{"compound": "BaB2Se6", "space_group": "Cmce", "system": "(001) surface", "method": "r²SCAN+rVV10", "specific surface energy [J/m²]": 0.1}
{"compound": "V7WO16", "space_group": "Fmmm", "method": "r²SCAN", "density ρ [g cm⁻³]": 5.50, "energy relative to competing phases [meV per atom]": 11, "energy of cohesion [eV/atom]": 6.18, "density of states at the Fermi energy [per eV per atom]": 0.36}
{"compound": "Hf1 O4 Sn1", "space_group": "Cmmm", "system": "temperature: 300, grain: 20", "method": "HSE", "κL along the highest-κL direction (BTE, HSE06, 300 K) [W/(m·K)]": 48.32, "direction-averaged LTC in the isotopically pure limit at 300 K (phonon BTE at the HSE06 level) [W/(m·K)]": 34.39, "relative weight of the four-phonon channel in the scattering of phonons that carry heat, from HSE06-based Boltzmann transport at 300 K [%]": 3.4, "phonon mean free path at 50% cumulative lattice thermal conductivity at 300 K (BTE, HSE06) [nm]": 79.2, "κph(300 K) along a from HSE06 Boltzmann transport calculations [W/(m·K)]": 27.95, "bb component of the lattice thermal conductivity tensor at 300 K (BTE with HSE06 force constants) [W/(m·K)]": 25.05}
{"compound": "trigonal Mg3Sb2", "system": "temperature: 300", "measured": "thermal conductivity = 1.4 W/(m K) (300 K, lattice part, p-type, approximate)", "method": "r²SCAN", "κL along c at 300 K (r2SCAN-BTE) [W/(m·K)]": 1.49}
{"compound": "Ti7B10N2", "space_group": "R-3m", "method": "r²SCAN", "E_f [eV/atom]": -1.3}
{"compound": "Pt2TiO6", "space_group": "P42/mnm", "system": "temperature: 300", "method": "r²SCAN", "maximum directional lattice thermal conductivity at 300 K from the Boltzmann transport equation with r2SCAN [W/(m·K)]": 33.89, "Tr(κL)/3 of the isotopically pure material at 300 K (BTE, r2SCAN functional) [W/(m·K)]": 28.32, "τ_4ph⁻¹/τ_tot⁻¹ for heat-carrying modes (r2SCAN-BTE, T = 300 K) [%]": 3.3, "thermal-conductivity-weighted median phonon mean free path at 300 K from r2SCAN BTE calculations [nm]": 84.4, "aa component of the lattice thermal conductivity tensor at 300 K (BTE with r2SCAN force constants) [W/(m·K)]": 25.15, "b-axis κl at T = 300 K obtained by solving the BTE with the r²SCAN functional [W/(m·K)]": 25.15}
{"compound": "Bi4 Co2 Cu2 Hf3", "space_group": "P-4m2", "method": "r²SCAN", "density ρ [g cm⁻³]": 11.44, "energy relative to competing phases [meV per atom]": 61, "energy of cohesion [eV/atom]": 4.31}
{"compound": "Cs3 Ni1 O3", "space_group": "P2_1/c", "system": "temperature: 300", "method": "Boltzmann equation in r²SCAN+U", "average phonon linewidth-to-frequency ratio at 300 K from the Boltzmann transport equation with r2SCAN+U [%]": 9.64}
{"compound": "FeCo4RuBe24Al4Si2", "space_group": "P3m1", "method": "r²SCAN", "computed energy gap [eV]": 0.7}
{"compound": "Ge1 Mg1 N2", "space_group": "Pca2_1", "method": "r²SCAN+rVV10", "shear modulus μ [GPa]": 90, "Young's modulus [GPa]": 228}
{"compound": "Cu3 Na1 O2", "space_group": "Ibam", "method": "r²SCAN+U", "density ρ [g cm⁻³]": 5.33, "energy relative to competing phases [meV per atom]": 29}
{"compound": "Cu3InO6", "space_group": "Cmmm", "method": "r²SCAN+U", "max. atomic moment [Bohr magnetons]": 0.94, "saturation magnetization [T]": 0.00, "E(lowest non-FM order) − E(FM) [meV per magnetic atom]": -26}
{"compound": "Cs1 Hg1 Sb1 Te3", "space_group": "Pbca", "method": "r²SCAN", "atomic volume [A^3/atom]": 40}
{"compound": "Ba3 Hf2 K1 Nb2 O12", "space_group": "R-3m", "method": "r²SCAN+rVV10", "density ρ [g cm⁻³]": 7.12, "energy relative to competing phases [meV per atom]": 14, "energy of cohesion [eV/atom]": 6.81, "density of states at the Fermi energy [per eV per atom]": 0.11}
{"compound": "Nb4VC5", "space_group": "I4/m", "method": "r²SCAN", "K0 [GPa]": 294}
{"compound": "PbBiSbTe", "space_group": "R3m", "method": "r²SCAN", "K0 [GPa]": 30}
{"compound": "Cu3 Mg2 Pd1", "space_group": "P6_3/mmc", "method": "r²SCAN", "net magnetic moment μ [μB/atom]": 0.0}
{"compound": "As1 Mn4 Te2", "space_group": "I4/mmm", "method": "r²SCAN", "net magnetic moment μ [μB/atom]": 0.0}
{"compound": "Ag1 Cs1 Rb1 Ta1 Te4", "space_group": "P-1", "method": "r²SCAN+rVV10", "E_f [eV/atom]": -0.7}
{"compound": "Ag1 Cu2 P6", "space_group": "P2_1/c", "system": "temperature: 300", "method": "Boltzmann equation in PET-MAD, on a structure that the potential relaxed and DFT didn't", "mean LTC at 300 K (phonon Boltzmann equation, machine-learned force field) [W/(m·K)]": 0.72, "largest eigenvalue of the κl tensor at 300 K (MLIP + BTE) [W/(m·K)]": 0.87, "min. principal κL (300 K, BTE, MLIP) [W/(m·K)]": 0.57, "lattice thermal conductivity anisotropy ratio κ_max/κ_min at 300 K (BTE, machine-learned potential)": 1.52, "directionally averaged lattice thermal conductivity κL of the isotopically pure crystal at 300 K from the phonon BTE with an ML potential [W/(m·K)]": 0.72, "mean ratio of phonon linewidth to phonon frequency at 300 K from the Boltzmann equation with MLIP force constants [%]": 4.50}
{"compound": "CsAlSeS", "space_group": "P21/c", "method": "DD-r²SCANH with spin-orbit coupling", "bandgap difference (lowest direct − fundamental, DD-r2SCANH) [eV]": 0.00}
{"compound": "(100)-oriented Ni1 Si1 Ti1 surface", "space_group": "F-43m", "system": "no spin", "method": "r²SCAN", "specific surface energy [J/m²]": 2.5}
{"compound": "B2 WMo", "space_group": "Pm-3m", "method": "r²SCAN", "net magnetic moment μ [μB/atom]": 0.0}
{"compound": "Hf1 O1 S1", "space_group": "P2_13", "method": "r²SCAN+rVV10", "atomic volume [A^3/atom]": 15}